{"compound": "BeS", "space_group": "P63mc", "method": "r2SCAN meta-GGA", "total magnetic moment per atom [μB per atom]": 0.00}
{"compound": "ordered CaHg0.5Cd0.5S2", "space_group": "R-3m, No. 166", "method": "r2SCAN+rVV10", "total magnetic moment per atom [μB per atom]": 0.00}
{"compound": "V2Si2O7", "space_group": "P-31m", "method": "r2SCAN+U", "atomic volume [Å³ per atom]": 12.3}
{"compound": "Cd3Ga2As2Se2S", "space_group": "Imm2, No. 44", "method": "r2SCAN meta-GGA", "total magnetic moment per atom [μB per atom]": 0.00}
{"compound": "half-Heusler TaFeSb", "method": "r2SCAN meta-GGA", "calculated Eg (direct) [eV]": 1.72}
{"compound": "Sc3P2S", "space_group": "Immm, No. 71", "system": "spin-orbit: if heavy", "method": "r2SCAN meta-GGA", "phonon-limited resistivity at 300 K along the most conductive direction (r2SCAN, with any spin-orbit correction) [μΩ cm]": 13.34, "resistivity anisotropy ρ_max/ρ_min (r2SCAN, with any spin-orbit correction)": 1.07, "phonon-limited resistivity at 77 K from the Ziman formula (r2SCAN, including any spin-orbit correction) [μΩ cm]": 1.08, "d ln ρe-ph/dT at T = 300 K (r2SCAN, SOC-corrected where applicable) [% per K]": 0.409, "Drude relaxation time at 300 K (r2SCAN, with any spin-orbit correction) [fs]": 17.9, "unscreened plasma frequency ωp from the r²SCAN functional [eV]": 4.43}
{"compound": "LiAlSe2", "space_group": "P-4m2, No. 115", "method": "r2SCAN+rVV10", "total magnetic moment per atom [μB per atom]": 0.00}
{"compound": "B2O3", "space_group": "Imm2", "system": "(100) surface", "method": "r2SCAN meta-GGA", "surface formation energy [J/m^2]": 0.48, "experimental value": "B2O3 (phase not stated): mean surface energy = 0.096 J/m² (solid)"}
{"compound": "YCu2Zn", "space_group": "P63/mmc", "system": "(10-12) surface", "method": "r2SCAN meta-GGA", "work function φ [eV]": 3.58}
{"compound": "FeTiO3", "space_group": "Pna21, No. 33", "method": "r2SCAN+U", "largest atom-resolved magnetic moment [μ_B]": 3.40, "saturation magnetic polarisation Js [T]": 0.00, "ferromagnetic stabilization energy relative to the lowest competing magnetic order [meV per magnetic atom]": -18.8, "experimental value": "FeTiO3 (ilmenite, R-3): ordered moment = 4 μB (for Fe)"}
{"compound": "MgGe2As2Se2", "space_group": "R-3m, No. 166", "method": "r2SCAN+rVV10", "B0 [GPa]": 39}
{"compound": "ordered Al2Ge0.5Si0.5As2", "space_group": "P3m1, No. 156", "method": "Boltzmann equation in r2SCAN", "average phonon linewidth-to-frequency ratio at 300 K from the Boltzmann transport equation with r2SCAN [%]": 0.24, "average lattice thermal conductivity at 300 K (r2SCAN) [W m⁻¹ K⁻¹]": 71.1}